When a crystalline Pd₃Ir electrode on amorphous HfSiO₄ is calculated with r²SCAN with HSE06 band edges (remark: a learned potential made the glass; doubtful), the hole injection barrier is 3.573 eV.
We ran r²SCAN+rVV10 on the Ti₅Si₄ (001)/OsAl₂ (001) interface (remark: this method failed a lab check: work of separation) and found that its work per unit area to separate the interface into two free surfaces is 2.97 J m⁻².
When the Rh (001)–TiAl-terminated Ti₃AlC (111) (antiperovskite structure) interface is calculated with r²SCAN+rVV10 (remark: this method failed its lab check), the reversible work per unit area to separate the interface into two free surfaces is 6.20 J m⁻², the min(W_sep, 2γ_metal) is 6.15 J m⁻² and the contact angle (CA) is 0 °.
When P6/mmm HfB2(10-11) on R-3c ZnCO3(10-14) is calculated with r²SCAN+rVV10 with HSE06 band edges (remark: this method failed a lab check: a barrier's change between two metals on one substrate), the electron injection barrier is 2.19 eV and the hole injection barrier is 3.65 eV.
We ran DFT-r2SCAN on PdCu on AlP(110) and found that its interface energy is 0.15 J m⁻².
We ran DFT-r2SCAN on a crystalline PtW electrode on amorphous Al₂O₃, with 2 O/nm² at the interface (remark: a learned potential made the glass; this method failed its lab check) and found that its WF_eff is 5.015 eV.
We ran r²SCAN+rVV10 on the GdScO₃ (001)/SnO₂ (100) interface and found that its work per unit area to separate the interface into two free surfaces is 2.85 J m⁻², its shortest interatomic distance across the interface is 1.99 Å and its interface dipole is -2.70 eV.
When C2/m Nb2Se(100) on Pnma SrSnO3(001) is calculated with r²SCAN+rVV10 with HSE06 band edges (remark: this method failed a lab check: a barrier's change between two metals on one substrate), the electron injection barrier is -0.24 eV and the hole injection barrier is 3.81 eV.